Sc4AsTe4 [I4/m, no. 87] by PET-OMAD-S (machine-learned potential) -> volume 26 Å^3/atom